DFT results

Within GGA-PBE, CdHgSe3Zn in P3m1 is found to have a formation energy per atom of -0.48 eV atom⁻¹.
Within GGA-PBEsol, GePtRuSi in Pm is found to have a formation energy per atom of -0.56 eV atom⁻¹.